DFT results

When BNa3P2 (P21/c) is calculated with HSE06+D3, the calculated least direct gap is 2.80 eV, the density is 1.82 g/cm³ and the energy above competing phases is 115 meV/atom. As measured, it has a density of 1.696 g/cm³ (monoclinic, single crystal, X-ray density).
We ran r2SCAN meta-GGA on nickel hafnium nitride (NiHf2N2) (I4/mmm) and found that its density is 12.62 g/cm³, its energy above competing phases is -25 meV/atom, its cohesive energy is 6.95 eV/atom and its states at Fermi level is 0.33 per eV per atom.